DFT results

rearranged amorphous Si3N4 with NH2 and NH groups, recoil ejection of NH from the surface, kick along the outward normal to the group NH as a whole, which has 2 N-Si bonds to the surface and whose N lies 2.12 Å below the highest atom, 1.16 nm² cell at 0 K, one trajectory after a recoil of 10.53 eV by r2SCAN molecular dynamics (remark: a learned potential made the glass) => sum of the sphere-projected local magnetic moments on the NH at 57.8 fs 1.20 μB, sum of the sphere-projected local magnetic moments on the NH at 72.8 fs 1.24 μB, sum of the sphere-projected local magnetic moments on the NH at 87.8 fs 1.24 μB